First-principles data

We ran r²SCAN-L on HfTaMn2 in P4/mmm and found that its density of states within about 0.4 eV of the Fermi level is 0.850 states/eV per atom, its spin polarisation near the Fermi level is -35.52 % and its largest spin moment on one atom is 0.424 μB.